We ran r2SCAN on As2O in Pmmn, orthorhombic and found that its formation energy from the elements is -0.42 eV atom⁻¹.

We ran r2SCAN on BaPbBr2F2 in P4mm and found that its formation energy from the elements is -2.63 eV atom⁻¹.

We ran PBEsol on C15 CaAl2 in Fd-3m, cubic and found that its formation energy from the elements is -0.34 eV atom⁻¹. In the lab, it shows a formation enthalpy of -100 kJ/mol.

We ran r2SCAN+rVV10 on LaAgCdAs2 in P3m1, trigonal and found that its formation energy from the elements is -0.83 eV atom⁻¹.

We ran r2SCAN+D4 on Ag2HgGeSe4 in Pmn2_1, orthorhombic and found that its formation energy from the elements is -0.24 eV atom⁻¹.

When Gd2SnS2I4 in C2/m, monoclinic is calculated with r2SCAN+rVV10, the formation energy from the elements is -1.40 eV atom⁻¹.

We ran r2SCAN+rVV10 on Zr2RhIrBi2 in P-4m2 and found that its formation energy from the elements is -0.81 eV atom⁻¹.

We ran r2SCAN on Rh2CdIn in Fm-3m, cubic and found that its formation energy from the elements is -0.39 eV atom⁻¹.

When Li2MgSi in P6_3mc, hexagonal is calculated with LDA, the formation energy from the elements is -0.29 eV atom⁻¹.

When Ca(SCN)Cl in Pnma, orthorhombic is calculated with r2SCAN+rVV10, the formation energy from the elements is -1.20 eV atom⁻¹.

When LuYTe3 in R-3, rhombohedral is calculated with r2SCAN+rVV10, the formation energy from the elements is -1.57 eV atom⁻¹.

When ScRh3Si7 in R-3c is calculated with r2SCAN, the formation energy from the elements is -0.66 eV atom⁻¹.